formula  theory  remark  result
bixbyite-type Pr2O3(110) with a SrF2(110) overlayer  r²SCAN+rVV10 with HSE06 band edges  4f levels left out  ΔEv (SrF2 relative to Pr2O3) -3.27 eV; ΔEc (SrF2 relative to Pr2O3) 0.751 eV
Fm-3m RbF(100) on Fm-3m NaCl(100), fit 2  r²SCAN+rVV10 with HSE06 band edges  -  ΔEv (RbF relative to NaCl) -0.711 eV; ΔEc (RbF relative to NaCl) 0.346 eV